DFT results

Task: estimate the DFT-PBE result for the neutral point defect V_{N} (site 3 of 5) in monoclinic Ta4Nb2CN5 (Pm) (supercell of 24 atoms).
Answer: mean outward shift of the defect site's first shell of neighbours -0.002 Å and largest shift of a host atom 0.090 Å

Task: estimate the DFT-r2SCAN result for B1 CdS.
Answer: bulk modulus 82 GPa
Measurements on CdS (P63mc) find a bulk modulus of 64.3 GPa.